DFT results

DFT (PBEsol) predicts that selenium at a substitutional site (site 1 of 2) in tellurium (Te) in P4/mmm (with 3.12% selenium) has a density of states within about 0.4 eV of the Fermi level of 0.587 states/eV per atom.

optB88-vdW predicts that Ag substituting for Rh in Ru5Rh in Pmm2 (25% Ag) has a density of states within about 0.4 eV of the Fermi level of 0.969 states/eV per atom.

DFT (PBEsol) gives a neutral aluminum vacancy (site 1 of 2) in Al4C5Zr2 in R-3m (supercell size: 44 atoms) a density of states within about 0.4 eV of the Fermi level of 0.122 states/eV per atom.

rSCAN predicts that neutral hydrogen at an interstitial site in PtRh in R-3m (supercell size: 32 atoms) has a density of states within about 0.4 eV of the Fermi level of 1.453 states/eV per atom.